r2SCAN gives monoclinic intermetallic Cr₅Mn (space group #12) an energy of formation of 0.0 eV/atom.
r2SCAN predicts that hexagonal intermetallic Sc₃NiPd₂Ga₃ (space group #189) has an energy of formation of -0.8 eV/atom.
r2SCAN predicts that hexagonal CaCo₆As₄ (calcium cobalt arsenide) (space group #187) has an energy of formation of -0.3 eV/atom.
r2SCAN gives tetragonal intermetallic RuZn (space group #129) an energy of formation of -0.1 eV/atom.
r2SCAN gives triclinic intermetallic Ni₈IrPt₂ (space group #2) an energy of formation of 0.0 eV/atom.
r2SCAN+rVV10 gives monoclinic KCuZrTe₃ (potassium copper zirconium telluride) (space group #11) an energy of formation of -0.9 eV/atom.
r2SCAN+U predicts that monoclinic CaMn₃(P₂O₇)₂ (space group #14) has an energy of formation of -2.6 eV/atom.
r2SCAN+rVV10 predicts that KTl2Cu2Br7 (space group I4/mmm) has an energy of formation of -0.8 eV/atom.
r2SCAN predicts that Ca2LaNi9 (space group R-3m) has an energy of formation of -0.2 eV/atom.
r2SCAN gives trigonal BaCaPt₂As₂ (barium calcium platinum arsenide) (space group #164) an energy of formation of -1.1 eV/atom.
r2SCAN+U gives Cs2Fe(CO3)2 (space group C2/m) an energy of formation of -1.8 eV/atom.
r2SCAN gives trigonal AlIr₂O₆ (aluminum iridium oxide) (space group #150) an energy of formation of -1.5 eV/atom.
r2SCAN gives trigonal CdSiTeO₆ (space group #163) an energy of formation of -1.8 eV/atom.
r2SCAN gives orthorhombic intermetallic LaAu₆In (space group #25) an energy of formation of -0.4 eV/atom.
r2SCAN gives monoclinic intermetallic Ni₂Rh₂Ir₅ (space group #12) an energy of formation of 0.0 eV/atom.
r2SCAN gives CuRh5Se8 (space group F-43m) an energy of formation of -0.5 eV/atom.